DFT results

Compound, Symmetry, Case, Theory, Result
monoclinic La4IrPdTe2, "P2/m, monoclinic", "neutral antisite tellurium on the iridium sublattice (Te_Ir), 32-atom simulation cell", r2SCAN+SOC, N(E) within ~0.4 eV of EF 0.643 states/eV per atom
monoclinic Sc6O5, "C2/m, monoclinic", "nitrogen incorporated on the oxygen sublattice (N_O) (site 3 of 3), 1 out of 15", SevenNet-0 (machine-learned potential), energy of substitution 2.0 eV